DFT results

Al₃RhNb₂ (P6₃/mmc, no. 194) by r²SCAN+SOC -> DOS near E_F (about ±0.4 eV) 0.565 states/eV per atom
marcasite-type RuN₂, H_{N}, 1 out of 16 by hybrid DFT (HSE06) -> DOS near E_F (about ±0.4 eV) 0.266 states/eV per atom